First-principles data

When the band of the O-C stretch of CH bonded to two C and O (mixed with the rock of CH3 bonded to C; the higher in wavenumber of 2 such; one mode per cell) at the reacting site after the step O-SiMe3* + [AlMe2(OiPr)]2 → O-Al2Me3(OiPr)2* + SiMe4 (earlier: SiMe3(NMe2) binds at O-H and loses NMe2 as HNMe2) on hydroxylated α-cristobalite SiO₂(101) (single silanols, 4.9 OH/nm²) (supercell cross-section 1.6 nm²) is calculated with rev-vdW-DF2 (remark: not checked against measurements; the product may have lower forms), the surface-normal component of the infrared intensity per cell is 9.6 km/mol.